{"formula": "gas-phase dissociative electron attachment e⁻ + AsH2(NHMe) → AsH(NHMe)⁻ + H", "xc": "ωB97M-V//ωB97X-D3(BJ)", "remark": "not checked against measurements", "E_th (thermochemical, 0 K) [eV]": 2.03}
{"formula": "gas-phase dissociative ionization e⁻ + Mg(OH)(OtBu) → Mg(OtBu) + OH⁺ + 2 e⁻", "xc": "r2SCAN-D4//ωB97X-D3(BJ)", "remark": "not checked against measurements", "E_th (thermochemical, 0 K) [eV]": 17.42}
{"formula": "gas-phase dissociative electron attachment e⁻ + SiH3(dmae) → SiH3 + dmae⁻", "case": "dmae: 2-dimethylaminoethoxo", "xc": "CCSD(T)//ωB97X-D3(BJ)", "remark": "not checked against measurements", "E_th (thermochemical, 0 K) [eV]": 2.95}
{"formula": "the gas-phase dissociative electron attachment e⁻ + SnMe2(NMe2) → SnMe2⁻ + NMe2", "xc": "B2GP-PLYP-D3(BJ)//ωB97X-D3(BJ)", "remark": "not checked against measurements", "E_th (thermochemical, 0 K) [eV]": 0.88}
{"formula": "gas-phase dissociative ionization e⁻ + MoCl5(OMe2) → MoCl5 + Me2O⁺ + 2 e⁻", "xc": "ωB97M-V//ωB97X-D3(BJ)", "remark": "not checked against measurements", "E_th (thermochemical, 0 K) [eV]": 10.40}
{"formula": "the gas-phase dissociative ionization e⁻ + FeBr2(CO)4 → FeBr(CO)4⁺ + Br + 2 e⁻", "xc": "B2GP-PLYP-D3(BJ)//ωB97X-D3(BJ)", "remark": "not checked against measurements; a ground state's spin is unsure", "E_th (thermochemical, 0 K) [eV]": 10.21}
{"formula": "the gas-phase dissociative electron attachment e⁻ + ZnMe(SH) → Zn(SH)⁻ + CH3", "xc": "r2SCAN-D4//ωB97X-D3(BJ)", "remark": "not checked against measurements", "E_th (thermochemical, 0 K) [eV]": 1.28}
{"formula": "gas-phase dissociative ionization e⁻ + InMe2(CH2tBu) → InMe(CH2tBu) + CH3⁺ + 2 e⁻", "xc": "PBE0-D3(BJ)//ωB97X-D3(BJ)", "remark": "not checked against measurements", "E_th (thermochemical, 0 K) [eV]": 12.60}
{"formula": "the gas-phase dissociative ionization e⁻ + CF3CHFCHF2 → CHF2CHF + CF3⁺ + 2 e⁻", "case": "parent molecule: 1,1,1,2,3,3-hexafluoropropane", "xc": "r2SCAN-D4//ωB97X-D3(BJ)", "E_th (thermochemical, 0 K) [eV]": 12.78}
{"formula": "polar dissociation of an isolated TaO(OH)₂ molecule to Ta(OH)₂⁺ and O⁻ by electron impact", "xc": "r2SCAN-D4//ωB97X-D3(BJ)", "remark": "not checked against measurements; a ground state's spin is unsure", "E_th (thermochemical, 0 K) [eV]": 13.45}
{"formula": "ionizing electron–W(PF₃)₂ collision producing W(PF₃) + PF₃⁺ + 2e in the gas phase", "xc": "B2GP-PLYP-D3(BJ)//ωB97X-D3(BJ)", "remark": "not checked against measurements; a ground state's spin is unsure", "E_th (thermochemical, 0 K) [eV]": 13.29}
{"formula": "ZrF₄⁻ formation through loss of neutral CO in DEA to gaseous ZrF₄(CO)", "xc": "r2SCAN-D4//ωB97X-D3(BJ)", "remark": "not checked against measurements", "E_th (thermochemical, 0 K) [eV]": -0.29}
{"formula": "gas-phase dissociative electron attachment e⁻ + InMe2(SH) → InMe(SH) + CH3⁻", "xc": "PBE0-D3(BJ)//ωB97X-D3(BJ)", "remark": "not checked against measurements", "E_th (thermochemical, 0 K) [eV]": 2.65}
{"formula": "electron-induced loss of a singly charged chlorine cation from gas-phase CoCl₂(PH₃) leaving neutral CoCl(PH₃) and 2 free electrons", "xc": "ωB97M-V//ωB97X-D3(BJ)", "remark": "not checked against measurements", "E_th (thermochemical, 0 K) [eV]": 16.42}
{"formula": "polar dissociation of an isolated POI molecule to PI⁺ and O⁻ by electron impact", "xc": "PBE0-D3(BJ)//ωB97X-D3(BJ)", "remark": "not checked against measurements", "E_th (thermochemical, 0 K) [eV]": 13.39}
{"formula": "gas-phase dissociative ionization e⁻ + ZnMe(NHMe) → Zn(NHMe) + CH3⁺ + 2 e⁻", "xc": "PBE0-D3(BJ)//ωB97X-D3(BJ)", "remark": "not checked against measurements", "E_th (thermochemical, 0 K) [eV]": 13.13}